model 4 of a 4H-SiC slab with SiO2-covered polar surfaces, C atom (bonded to 1 C at 1.65 Å and 3 Si at 1.89 to 2.00 Å; 2.1 Å from the defect's centre; 1.3 Å into the 4H-SiC from the interface at the Si face (0001) of 4H-SiC) at a regular C-C bond with added 2 F (charge -2; 0.2 Å into the amorphous SiO2 from the interface at the Si face (0001) of 4H-SiC) in a stack by HSE06 hybrid DFT (remark: one small model of the interface; the passivant doesn't stay bonded at the defect) -> C IAO charge (ground state) -0.79 e
perovskite cell of 8 SrTiO3 units with co-substitution of 2 Sr by Bi and 2 Ti by Sc, single SQS, relaxed to zero stress by DFT (PBEsol) (remark: not checked against measurements) -> energy of formation from the perovskites, 0.75 SrTiO3 + 0.25 BiScO3 79.1 meV per formula unit
the reaction TaCpN* → Ta(Cp)* + N* on N-terminated ε-TaN(10-11) by harmonic transition-state theory on optB88-vdW//rev-vdW-DF2 (remark: the same calculation in rev-vdW-DF2 missed its lab check on barriers; the saddle has no imaginary mode on a rigid slab) -> base-10 logarithm of the forward reaction rate constant in s⁻¹ at 200 °C 2.4, base-10 logarithm of the forward reaction rate constant in s⁻¹ at 300 °C 4.2, base-10 logarithm of the forward reaction rate constant in s⁻¹ at 400 °C 5.5, log₁₀(k_−1/s⁻¹), reverse step, per site with θ = 1 for each reacting adsorbate, T = 300 °C 9.7
PtAl in P213, interstitial N next to a vacancy of Al by RPBE + defect scattering theory (remark: not checked against measurements; only the initial slope, as a whole at.% may add far less; spin-orbit coupling would change it; only metastable, as the same atoms are lower as a pair; another form has nearly the same energy) -> Δρ_0/c in the dilute limit 114 μΩ cm per at.%
phosphorus-doped In2O3 (Ia-3) with [P_In] = 1.9×10²¹ cm⁻³ (6.25% of that sublattice), neutral dopant in a periodic supercell, site coordinated by 6 O, undoped r2SCAN lattice parameters, site symmetry 2, without SOC by LAK on r2SCAN geometries (remark: not checked against measurements; the host is distorted throughout the cell) -> Fermi-surface band velocity as a fraction of the undoped band's, corrected for folding by the dopant superlattice 0.96, unfolded spectral weight at the Fermi level 71 %, site-projected band weight on P (Fermi surface) 0.9 %, percentage contribution of the replaced atom to the undoped band at the Fermi level 3.3 %
the reaction Ni(CH2CHCH2)2* → Ni(CH2CHCH2)(CH2CHCH)* + H* on Ni-terminated δ-Ni2Si(100) (axes b < a < c) precovered with 2.9 CH2CHCH2 per nm², 1.05 nm² cell by rev-vdW-DF2 (remark: this method missed its lab check on clean surfaces' barriers; the layer rearranges into a higher form than its reference, and a lower one may exist) -> activation energy (E_a) relative to the adsorbed reactant state 0.81 eV, apparent activation barrier, referenced to the gas-phase reactant -0.03 eV
TaSi2 in #180, Be in solid solution, chemical-potential range limited by precipitation of the pure elements or by vacancies forming spontaneously, without other compounds as competing phases by r2SCAN meta-GGA (remark: this method missed its lab check) -> activation energy for Si-vacancy-mediated diffusion at equilibrium under Ta-rich conditions, referenced to the most stable site 2.33 eV, Q (V_Si mechanism, equilibrium, Si-rich, from the most stable site) 3.02 eV
AlMe2(OiPr) adsorbed on aminated monoclinic HfO2(001), with 3.8 bridging NH2 and 3.8 bridging OH per nm², molecular adsorption, coverage 0.95 nm⁻² by rev-vdW-DF2//r2SCAN+rVV10 (remark: not checked against measurements; counts from the monomer, though the vapour can be largely dimers; the surface is metastable, as it has a lower form) -> E_ads (negative for stable adsorption) -2.03 eV
AlN, nearest-neighbor Ca_Al–Vac_Al pair, total magnetization (μB): 1 for q = +1, 0 for q = 0 by HISS (remark: the same atoms are lower as another defect; such values missed their lab check) -> vertical optical emission energy, conduction band to defect, charge +1 before capture 3.79 eV, vertical optical ionization energy, electron to the conduction band, initial charge state 0 5.62 eV, vertical transition energy for radiative hole capture, initial charge state 0 1.00 eV, E_opt (vertical), hole photoionization to the valence band from charge +1 2.83 eV
Ta(110) with its terrace covered by 0.8 F per nm², etch step *TaOF + *F → TaOF2(g) (the Ta is an adatom, and takes F from the terrace), in-plane supercell area: 1.23 nm2 by rev-vdW-DF2//r2SCAN+rVV10 (remark: not checked against measurements; its electronic state is in doubt; the product is barely a minimum) -> reaction energy excluding product desorption 0.63 eV
ZrO2 in #29, polar orthorhombic, shortest axis b and longest a, shear system (110)[001], other five stress components relaxed by RPBE -> Cauchy shear stress at 1.4% shear strain 0.83 GPa, Cauchy shear stress at 2.4% shear strain 1.38 GPa, Cauchy shear stress at 3% shear strain 1.60 GPa, Cauchy shear stress at 3.5% shear strain 1.69 GPa
additional indium atom in the amorphous Ti35Al15N50 matrix, geometry-optimized from the largest cavities, site average by RPBE on r2SCAN geometries (remark: not checked against measurements; a learned potential made the glass) -> incorporation energy with respect to bulk In 2.53 eV
additional molybdenum atom in the amorphous Y2O3 matrix, total charge +5, E_F halfway between the band edges, sample mean over cells with the metal at each cell's lowest-energy site by DD-PBE0 on r2SCAN geometries (remark: not checked against measurements; a learned potential made the glass; the glass settled further in some cells) -> solution energy relative to a free Mo atom -4.79 eV
the reaction HCN* → CN* + H* on Ir(111) precovered with 6.8 CN per nm², 1.03 nm² cell by rev-vdW-DF2 (remark: this method missed its lab check on clean surfaces' barriers; the layer rearranges into a higher form than its reference, and a lower one may exist; the barrier may be too high, as the path starts above the reactants' lowest state; the search may have missed a lower arrangement of the layer) -> E_TS − E(separately adsorbed products) 0.60 eV
a-In-Ga-O (cation ratio In:Ga = 3:1), O atom (bonded to 4 In at 2.15 to 2.35 Å), defect-free, melt-quenched sample 5 by r2SCAN with semicore states (remark: such values missed their lab check; a learned potential made the glass) -> ¹⁷O quadrupolar coupling constant C_Q 1.94 MHz
CoSi in #198, S_i, sulfur in its most stable position, adjacent to 3 Co and 2 Si, with off-site displacement of host Si by r2SCAN meta-GGA -> nearest S–Co separation 1.95 Å, nearest S–Si separation 2.02 Å, d(S–V_Si) with the vacancy at the nearest ideal Si site 1.21 Å
gas-phase oxidative addition Ir(EtCp)(CO) + CH3CH2I → Ir(C2H5)(EtCp)I(CO) by PW6B95-D3(BJ)//ωB97X-D3(BJ) (remark: the same calculation in ωB97M-V missed its lab check on transition metals' reaction enthalpies; strong spin-orbit coupling is left out) -> ΔH of reaction at 298 K -266.8 kJ/mol
normal Si-O bond in the near-interface region of the HfSiO4/Si(001) stack, 0.1 Å into the Si from interface 1, the upper (001) face of Si against HfSiO4, total charge 0, reaction: Si-O + H2 → Si-H + H-O by r2SCAN meta-GGA (remark: one path at one site in one model; not checked against measurements) -> forward activation energy 2.14 eV, reverse energy barrier 1.02 eV, reaction energy ΔE_r (E_FS − E_IS) 1.13 eV
Al8SbAs7 in #216, Ar_i, ordered alloy by r2SCAN with HSE06 band edges (remark: a lower state may be missing) -> single stable charge state of the dopant 0.00 e
surface reaction WO2Cl2_ad → WOCl2_ad + O_ad on Si-terminated WSi2(112) (tetragonal phase) in the presence of 7.2 coadsorbed H per nm², periodic surface cell of 1.24 square nanometres by harmonic transition-state theory on rev-vdW-DF2 (remark: this method missed its lab check on clean surfaces' barriers; the layer rearranges into a higher form than its reference, and a lower one may exist; may be too fast, as any rise to the separated fragments isn't counted) -> base-10 logarithm of the forward reaction rate constant in s⁻¹ at 200 °C 2.0, base-10 logarithm of the forward reaction rate constant in s⁻¹ at 300 °C 3.9, base-10 logarithm of the forward reaction rate constant in s⁻¹ at 400 °C 5.1
OH-functionalized 4H-SiC(0001) with one group per top-layer Si atom, band of the Si-O stretch of OH bonded to Mo and Si (2 modes per cell) at the reacting site after the step O-H* + MoO2Cl2 → O-MoO2Cl* + HCl, slab model with a cell area of 1.0 nm² by rev-vdW-DF2 (remark: an idealized termination; the product may have lower forms) -> ω_harm (intensity-weighted mean) 764 cm⁻¹
Si(100)-(2×1), with one H on each dimer atom, gain peak (mostly the C-C stretch of CH bonded to two C) in the infrared difference spectrum (after less before, reacting groups only, field normal to the surface, 20 cm-1 line width) of the step Si-H* + CoCp2 → Si-C5H5* + CoH(C5H5), 1.2 nm² cell by r2SCAN+rVV10 (remark: not checked against measurements; the product may have lower forms) -> infrared intensity per cell of a single line as high as the gain peak 1.0 km/mol
amorphous In-Ga-Zn-O (In:Ga:Zn = 2:3:1), Zn atom (bonded to 4 O at 1.91 to 2.04 Å), defect-free, melt-quenched sample 4 by LAK on r2SCAN geometries (remark: such values missed their lab check; a learned potential made the glass) -> zinc-67 quadrupolar coupling C_Q 20.4 MHz
surface reaction (CH3)2NNH2_ads → N(CH3)2_ads + NH2_ads on Rh(111) with a F precoverage of 9.9 × 10¹⁴ atoms/cm², periodic surface cell of 1.01 square nanometres by r2SCAN+rVV10//rev-vdW-DF2 (remark: the same calculation in rev-vdW-DF2 missed its lab check on clean surfaces' barriers; the barrier may be too high, as the path starts above the reactants' lowest state; the slab's lower magnetic state isn't used) -> activation energy (E_a) relative to the adsorbed reactant state 1.33 eV, ΔE_TS relative to the clean surface (gas-phase reference for both) -0.40 eV
Cr at the Σ5 (310)[001] symmetric tilt grain boundary in bcc Mo, one solute atom per 0.78 nm² by r2SCAN meta-GGA (remark: only its sign was checked against measurements) -> ΔW_sep per solute atom (Rice-Wang), solute at the most stable site of either fracture surface, negative for embrittlement -0.65 eV, change in ideal work of separation per area, solute in its most stable free-surface site on either side -0.13 J/m²
wz-ZnO:Na,In with 8.33% Na and 8.33% In as percentages of all cation sites, no applied stress, one quasirandom Zn40Na4In4O48 supercell, lowest-energy route found for polarity inversion of 48 f.u., path unconstrained by r2SCAN meta-GGA (remark: not checked against measurements) -> polarization reversal barrier 51.7 meV per formula unit
antiparallel ZnBr2/ZrSe2 heterobilayer (CdI2-type ZnBr2 on top) in AbC BaC stacking, stacking listed bottom to top, anions in uppercase, layers strained to a common in-plane lattice constant by r2SCAN+rVV10 (remark: not checked against measurements) -> ΔE vs. AbC AcB stacking 9.44 meV per unit cell, van der Waals gap (distance between facing atomic planes) 3.263 Å, electrostatic potential offset between vacuum plateaus (top minus bottom) 57.6 mV, rigid-layer breathing mode frequency 29.1 cm⁻¹, interlayer charge transfer (electrons moved from the lower to the upper layer) -1.41 ×10¹² cm⁻²
additional iridium atom in the amorphous Si2N2O matrix, total charge +3, E_F halfway between the band edges, sample mean over cells with the metal at each cell's lowest-energy site by DD-PBE0 on r2SCAN geometries (remark: not checked against measurements; a learned potential made the glass; the guest binds to a flaw of the glass in some cells) -> solution energy relative to a free Ir atom 1.57 eV
SiHI2OCH3 + CH3OH → SiI2(OCH3)2 + H2 (gas-phase protonolysis) by PBE0-D3(BJ)//ωB97X-D3(BJ) (remark: the same calculation in ωB97M-V missed its lab check on activation energies) -> enthalpy of activation at 298 K (singlet pathway, from separated reactants) 98.6 kJ/mol
homogeneous gas reaction Al(CH3)2Cl + GeH2 → Al(GeH2Cl)(CH3)2 (bond insertion) by ωB97X-D3(BJ) -> r(Al–Cl) of the reacting bond in the first reactant 2.11 Å, Mayer bond order in reactant 1 of the Al–Cl bond involved in the reaction 1.14, Hirshfeld charge q_Al in reactant 1 0.58 e
gaseous BH2Et, name: ethylborane by binary-encounter-Bethe (BEB) theory on G0W0 levels//ωB97X-D3(BJ) (remark: this method missed its lab check) -> total electron ionization (EI) cross-section maximum 8.81 Å²
gaseous CuCp(PMe3), name: (cyclopentadienyl)(trimethylphosphine)copper by binary-encounter-Bethe (BEB) theory on G0W0 levels//ωB97X-D3(BJ) (remark: not checked against measurements) -> electron-impact TICS at 50 eV 27.6 Å², electron-impact TICS at 70 eV 29.4 Å², electron-impact TICS at 100 eV 29.0 Å², electron-impact TICS at 200 eV 23.8 Å², electron-impact TICS at 500 eV 14.6 Å², electron-impact TICS at 1000 eV 9.04 Å²